First-principles data

According to r²SCAN, Sn substituting for Al (next to 6 Al and 6 Mo) in Ti3Mo3Al2C4 (P3m1) (12.5% Sn) has an average DOS within approximately ±0.4 eV of the Fermi level of 0.415 states/eV per atom.
According to r²SCAN, a (10-10)-oriented surface of InZr₂C MAX phase (8.7 Å thick layer) has an E_vac − EF of 3.64 eV.
According to HSE03, a sheet of ordered PbPtS₁.₅Se₂.₅ (remark: doubtful) has a conduction band minimum below the vacuum level of 5.28 eV.
According to revPBE, a (0 0 1)-oriented surface of FeB-type TiB (9.1 Å thick layer) (remark: doubtful: it includes the strain energy of another functional's geometry) has a surface energy γ of 3.12 J m-2.
At the PBEsol level, a sheet of WTiTeSe3 shows a ΔEf of -0.61 eV atom⁻¹.
According to PBE, a (11-20)-oriented surface of Al₂InP₂As (P3m1, #156) (6.0 Å thick layer) (remark: doubtful: it includes the strain energy of another functional's geometry) has a surface energy γ of 0.69 J m-2.
According to PBE, the point defect S_N in δ-TiN (sublattice concentration 1/16) has a unit-cell parameter a of 4.303 Å, an average nearest-neighbor distance at the 6-coordinate dopant site of 2.340 Å and a relative change in volume per atom of 3.833 %.
According to PBEsol, the (0001) surface of hcp Sc (P63/mmc) (10.2 Å film) has an average nearest-neighbor distance ⟨dNN⟩ of 3.110 Å, a film thickness t from the outermost nuclear positions of 7.504 Å and a shortest interatomic distance of 3.110 Å.
According to PBEsol, the (111) surface of LiGa3 (Pm-3m) (7.0 Å film) has an average nearest-neighbor distance ⟨dNN⟩ of 2.823 Å, a film thickness t from the outermost nuclear positions of 4.910 Å and a shortest interatomic distance of 2.821 Å.
At the PET-OMat-S (machine-learned potential) level, Na5Cl3I2 (C2/m) (remark: without LO-TO splitting) shows a maximum zone-center phonon frequency (no LO-TO splitting) of 188 cm⁻¹.
At the PBEsol level, AlIn3GaP3As2 (Pm) shows an excess enthalpy over a mechanical mixture of R3m In₄GaP₃As₂ and R3m Al₄GaP₃As₂ of 7.071 meV atom⁻¹.
According to r²SCAN, Ca2N (R-3m) has a calculated Eg of 0.00 eV.